First-principles data

We ran r2SCAN on tetragonal Pd$_2$Ge (P4/nmm) and found that its D(E) averaged from about 0.2 eV below to about 0.2 eV above E$_F$ is 0.183 states/eV per atom, its shear modulus (VRH average) is 42.96 GPa, its VRH Young's modulus is 118.3 GPa, its total energy with respect to the P-62m structure is 47.55 meV per atom, its VRH Poisson's ratio is 0.377 and its longitudinal sound velocity v$_l$ (polycrystalline) is 4.626 km/s.
When orthorhombic LaY$_2$ScP$_4$ (Imma) (Imma ordering, 46% unlike pairs) is calculated with PBEsol, the E − E(P2/m ordering) is 0.012 meV per atom.
When tetragonal TiTaGe (P4/nmm) is calculated with rSCAN (remark: doubtful: it includes the strain energy of another functional's geometry), the E$_{form}$ is -0.49 eV atom⁻¹.
We ran HSE06 on rhombohedral Ca$_6$MoWO$_{12}$ (R-3) (uniaxial [11-20] strain of +3%) and found that its calculated E$_g$ is 4.11 eV.